r²SCAN gives Th3Ge2(211) surface in P4/mbm a surface formation energy of 1.3 J/m2. r²SCAN gives CoGa7Si8O28(010) surface in P1 (remark: may be polar) a surface formation energy of 1.3 J/m2. r²SCAN predicts that Y3AgGa3(001) surface in C2/m has a surface formation energy of 1.2 J/m2. r²SCAN+rVV10 gives CuIn3Sb2Te2(20-1) surface in Cm a surface formation energy of 0.5 J/m2.